At the G0W0@ωB97X-D3(BJ)//ωB97X-D3(BJ) level, gaseous NbCl4(NEtMe) (name: tetrachloro(ethylmethylamido)niobium) (remark: not checked against measurements) shows an IE of occupied level 7, numbered from the top with degenerate levels merged of 13.3 eV, an IE of occupied level 8, numbered from the top with degenerate levels merged of 13.6 eV, an IE of occupied level 9, numbered from the top with degenerate levels merged of 13.7 eV, an IE of occupied level 10, numbered from the top with degenerate levels merged of 13.9 eV, an IE of occupied level 11, numbered from the top with degenerate levels merged of 14.0 eV and an IE of occupied level 12, numbered from the top with degenerate levels merged of 14.9 eV.
At the optB88-vdW//rev-vdW-DF2 level, the reaction MoCp(CO)2(NO)(g) + 4 O2(g) → Mo(s) + 4 CO2(g) + 3 CO(g) + 5/2 H2(g) + 1/2 N2(g) (remark: this method missed its lab check, putting depositions too far uphill) shows a reaction energy (electronic) of -14.34 eV, a free energy change of the reaction at 200 °C, 1 bar of each gas of -17.97 eV, a free energy change of the reaction at 300 °C, 1 bar of each gas of -18.62 eV and a free energy change of the reaction at 400 °C, 1 bar of each gas of -19.27 eV.
At the rev-vdW-DF2//r2SCAN+rVV10 level, the etch step *Zr + *OH + HF(g) + NH3(g) → *Zr-F + H2O(g) + NH3(g) (HF turning OH into H2O, with NH3 as the proton's relay) on hydroxylated monoclinic ZrO2(001), with 7.5 bridging OH per nm² (1.07 nm² cell) (remark: not checked against measurements; a better way to the gas may need less; a higher saddle may lie on the way; a lower path may exist; the saddle covers only a later part of the step) shows an effective barrier (largest energy rise from an earlier to a later state along the pathway, including desorption) of 2.10 eV.
At the RPBE ΔSCF on r2SCAN+rVV10 geometries level, a Si atom (in SiH3; bonded to 3 H, and to 3 Co of the surface) of the adsorbed product of the step SiH3(NiPr2) → SiH3* + NiPr2* on bare (0001)-oriented cobalt surface (1.19 nm⁻² coverage) (remark: not checked against measurements; the product may have lower forms) shows a ΔBE(Si 2p3/2) vs. Si bonded to 3 H and N in SiH₃(NiPr₂)(g) (adsorbate-free surface work function added) of -1.85 eV.
At the HSE06 on r2SCAN geometries level, a Zn atom (bonded to 3 O; to 4 O without the defect; 2.41 Å from the defect) at an O vacancy holding one H (charge +1; as H on metal; the missing O was bonded to 2 Ga and 2 Zn; nearest metals Ga at 1.8 Å, Ga at 2.1 Å, Zn at 2.4 Å, Zn at 2.4 Å and Zn at 3.5 Å) in a-Ga-Zn-O (cation ratio Ga:Zn = 1:1) (remark: such values missed their lab check; a learned potential made the glass) shows a C_Q(⁶⁷Zn) of 54.4 MHz.
At the DFT-r2SCAN level, Mn_Si at the Σ3 (112)[11̄0] STGB in fluorite-structured CoSi₂ (solute concentration at the boundary of 1 atom/1.04 nm²) (remark: not checked against measurements) shows a minimum segregation energy over all sites, relative to a substitutional site in bulk CoSi₂ (negative if bound) of -0.94 eV.
According to r2SCAN+rVV10//rev-vdW-DF2, SiH2 adsorbed on Ni-terminated δ-Ni2Si(100) (axes b < a < c) precovered with 2.9 PF3 per nm² (1.05 nm² cell) (remark: the same calculation in rev-vdW-DF2 missed its lab check on clean surfaces; the layer rearranges into a higher form than its reference, and a lower one may exist) has a ΔE_f [SiH₄(g)/H₂(g) reference] of -1.17 eV and a shift in adsorption energy vs. the clean surface (positive if weaker) of 0.26 eV.
At the DFT-r2SCAN level, an O atom (bonded to 2 In and 1 Zn; to 3 In and 1 Zn without the defect; 3.35 Å from the defect) at an O vacancy (charge 0; the missing O was bonded to 2 In, 1 Ga and 1 Zn; nearest metals Zn at 1.5 Å, Ga at 1.6 Å, In at 2.7 Å, In at 2.7 Å and Zn at 3.2 Å) in In-Ga-Zn oxide (amorphous, 2:1:2 metal atomic ratio) (remark: such values missed their lab check; a learned potential made the glass) shows a C_Q(¹⁷O) of 5.07 MHz and an electric field gradient asymmetry parameter of 0.37.
At the DFT-r2SCAN level, F interstitial near the amorphous Al₂O₃/amorphous InGaZnO₄ interface (within amorphous Al₂O₃, 0.2 Å off interface 1, attached to 2 Al in charge state q = +1, to 3 Al in charge state q = -1) (remark: one site in one model; includes a wider rearrangement of the stack; involves a charge at which the stack's own anions bond to each other; the defect moves or rebonds away from this site; the same calculation in HSE06 missed its lab check) shows an effective correlation energy U for defect charge q = 0 of -0.12 eV.
According to PBEsol ΔSCF on r2SCAN+rVV10 geometries, a surface Si atom (bonded to 3 O, and to O of the adsorbate; 1.6 Å below the adsorbate-free surface's top heavy atom) beside reacted Hf(OiPr)4 (split into C9H21HfO3 (on O) and C3H7O (on Si)) on a-SiO₂ (4.1 OH/nm²) (0.34 nm⁻² coverage) (remark: its lab check passed, but had no case like this; one small patch, and a learned potential made the glass; the surface is metastable, as it has a lower form; other products may be lower) has a binding energy E_b of the silicon 2p3/2 level with respect to the vacuum level of the surface without adsorbates (calibrated to one measured line) of 108.54 eV and a binding energy offset of the silicon 2p3/2 photoemission peak from the substrate's own peak of -0.04 eV.
At the r2SCAN on HSE06 geometries level, the V_O-Ca_Hf associate in monoclinic HfO₂ (charge -1, spin 1/2, on the O site with 3 Hf at a mean 2.08 Å, about C1 symmetry, nucleus: O with 3 Hf at 2.09 to 2.22 Å and 1 Ca at 2.33 Å, 4.52 Å from the atom with the most spin) shows a C_Q(¹⁷O) of 2.03 MHz and a Voronoi spin population of the atom of 0.037 electrons.
According to DFT-r2SCAN, an O atom (bonded to 3 In; to 4 In without the defect; 3.64 Å from the defect) at an O vacancy holding two H (charge 0; as two H on metals; the missing O was bonded to 2 In and 1 Ga; nearest metals In at 1.8 Å, Ga at 2.0 Å, In at 2.9 Å, Zn at 3.1 Å and In at 3.3 Å) in In-Ga-Zn oxide (amorphous, 3:1:1 metal atomic ratio) (remark: not checked against measurements; a learned potential made the glass; includes a lasting rearrangement of the glass; with the core hole its sign may differ) has an O 1s binding energy shift without final-state effects, relative to the O average in the defect-free film of 0.05 eV and an initial-state ΔBE(O 1s) vs. the same atom without the defect of -0.37 eV.
According to RPBE//rev-vdW-DF2, cyclo[CCCHCHCH]* → cyclo[CCCCHCH]* + H* on Si/Ti-terminated Ti₅Si₃(0001) (remark: not checked against measurements; the program warned about an electronic state) has a reaction energy with each species adsorbed separately of -0.78 eV.
According to DFT-r2SCAN, Si-site As at the commensurate MoSi₂(110)/TaN(0001) heterointerface, with tetragonal MoSi₂ and Ta-terminated TaN of WC type (substituting on the most open Si site, one solute atom per 0.71 nm², matched at 4:9 surface cells, rotated by 0.1°, TaN strained by 2.8% and 2.5%) (remark: not checked against measurements; an idealized interface, with no sites tried inside the TaN) has a segregation energy relative to a substitutional site in bulk MoSi₂ (negative = favorable segregation) of 0.03 eV.
At the r2SCAN+rVV10 level, Y/Ta co-doped orthorhombic Pbcn Hf₀.₅Zr₀.₅O₂ with 6.25% Y and 6.25% Ta on the cation sites (coherent with the (001) plane of the polar phase at 0% biaxial strain, in its own most stable orientation, one SQS supercell (Hf₁₄Zr₁₄Y₂Ta₂O₆₄)) (remark: not checked against measurements) shows a ΔE relative to the polar Pca2_1 film of 93.9 meV per formula unit.
At the rev-vdW-DF2 level, the reaction CHNC* → CH* + CN* on Pt(111) (remark: this method missed its lab check) shows an intrinsic activation energy of the surface step, from the adsorbed reactant of 0.93 eV.
At the HISS level, N interstitial near the amorphous SiO₂/amorphous InGaZnO₄ interface (1.8 Å into the amorphous InGaZnO4 from interface 2, bonded to 1 Ga + 2 O at charge +3, bonded to 1 In + 1 O + 1 Si + 1 Zn at charge -1) (remark: one site in one model; one charge is only metastable; the glass itself may hold the carrier; includes a wider rearrangement of the stack; its depth differs with its charge; the same calculation in HSE06 missed its lab check) shows a (0/-1) charge transition level above the a-InGaZnO₄ VBM of 3.91 eV.
According to PBEsol on r2SCAN geometries, vacancy-mediated migration of germanium in titanium aluminum nitride (Ti₂AlN) (#194) (substitutional on the Al site, paired with V_Al) (remark: the same calculation in r2SCAN missed its lab check; diffusion in real samples may be far faster) has an equilibrium-vacancy diffusion activation energy with μ_Al set to bulk Al of 3.78 eV.
According to BEEF-vdW on rescaled rev-vdW-DF2 geometries, diffusion of subsurface C toward the Sc-terminated ScSi(010) surface (axes c < a < b, 1.7 C atoms/nm², from its most stable site 2.15 to 4.3 Å deep to that up to 2.15 Å deep) (remark: not checked against measurements; run without spin, though it may be magnetic) has a ZPE-uncorrected overall barrier of 1.53 eV.
According to PBEsol ΔSCF on r2SCAN+rVV10 geometries, a C atom (in C6H5CoO; bonded to H, 2 C and Co; one of 5 alike) of the adsorbed product of the step CoCp(CO)2 → Co(C5H5)(CO)* + CO* on bare (111)-oriented nickel surface (1.20 nm⁻² coverage) (remark: its lab check passed, but had no case like this; the product may have lower forms) has a C 1s binding energy (referenced to the Fermi level, calibrated to one measured line) of 284.11 eV.
According to r2SCAN ΔSCF on HSE06 geometries, an O atom (bonded to 3 Hf at 2.06 to 2.19 Å; 3.7 Å from the defect's centre; 1.9 Å into the amorphous HfO2 from the interface) at a Ge dangling bond (backed by three Ge) (charge 0; spin moment 1 μB; 0.4 Å into the Ge from the interface) in a stack of HfO2 on Ge(001) (remark: atoms' shifts narrowly missed their lab check; one small model of the interface; the mean of any spin-split line; includes a wider rearrangement of the stack) has an O 1s core-level shift (CLS) referenced to the same atom in the defect-free cell of 0.28 eV.
At the ωB97M-V/SMD//B3LYP-D4 level, the first transition state (TS1) for HF₂⁻ attack on Si(GeH₃)(OH)₂-GeH₃ (a cluster representing SiGe) leading to Si–Ge bond rupture in water (6 further explicit waters, etchant at 1 mol/L, associative path; at this point: Si-F forms) shows a bond order (Wiberg) of the Si–Ge linkage to the departing fragment of 0.91, an IAO atomic charge at the Si centre of 1.15 e, a partial charge on the leaving germanium from intrinsic atomic orbital analysis of 0.17 e and a WBI(Si–F, forming) of 0.20.
According to RPBE-D3//r2SCAN+rVV10, SiMe3Cl adsorbed on hydroxylated α-Al2O3(0001), with 5.1 terminal OH and 5.1 bridging OH per nm² (molecular adsorbate, areal density 0.73 nm⁻²) (remark: not checked against measurements; at best metastable, as a reacted form is lower in r2SCAN+rVV10) has an E_slab+ads − E_slab − E_ads,free of -0.45 eV.
At the PBEsol on HSE06 geometries level, an O vacancy (charge +2; 1.2 Å into the amorphous Al2O3 from the interface; nearest its centre are O at 1.6 Å, Al at 2.0 Å and O at 2.6 Å) in a stack of amorphous Al2O3 on amorphous InGa3Zn2O8 (remark: atoms' shifts narrowly missed their lab check; one small model of the interface; includes a wider rearrangement of the stack; atoms move off their sites) shows a defect-induced O 1s BE shift without final-state effects (one atom 3.0 Å from the defect center, lower signed value of the 2 site types there) of 0.05 eV, an initial-state contribution to the defect-induced O 1s binding-energy shift ΔE_B of an individual atom 3.0 Å from the defect center (algebraically higher of 2 distinct shifts at that distance) of 0.24 eV, an initial-state Zn 2p BE with the defect minus that without it, for one atom 3.0 Å from the defect center of 0.04 eV, an initial-state Al 2p BE with the defect minus that without it, for one atom 3.1 Å from the defect center of 0.30 eV, an initial-state O 1s BE with the defect minus that without it, for one atom 3.1 Å from the defect center of 0.34 eV and an initial-state O 1s BE with the defect minus that without it, for one atom 3.2 Å from the defect center of 0.95 eV.